compound  method  activation barrier relative to the adsorbed reactant [eV]
surface reaction cyclo[C(C(CH$_3$)$_2$)CHCHC(CH$_3$)CHCH](a) → cyclo[C(C(CH$_2$)(CH$_3$))CHCHC(CH$_3$)CHCH](a) + H(a) on the Ru(0001) facet  RPBE//rev-vdW-DF2  0.73